formula; space group; functional; result
C16H20O2; P-1; r2SCAN+rVV10; "V_zz at the O nucleus 16.7 ×10²¹ V/m²; η of the EFG at O 0.67; modulus of the oxygen nuclear quadrupole coupling e²Qq/h 10.4 MHz; highest nuclear quadrupole resonance frequency of oxygen 2.90 MHz"
NaCr3O8; C2/m; r2SCAN+U; "B/G ratio 1.46; longitudinal wave velocity 5.14 km/s; speed of sound (transverse waves) 3.08 km/s; average sound speed v_avg 3.40 km/s; Debye temperature θ_D 430 K; κ_L,min 1.1 W/mK"
Sc3Cu2Zn; P-3m1; r2SCAN; cell volume per atom 17.5 Å^3/atom
Na2Cu(CO3)(SO4); P21/m; r2SCAN+U; net magnetization 0.08 μB/atom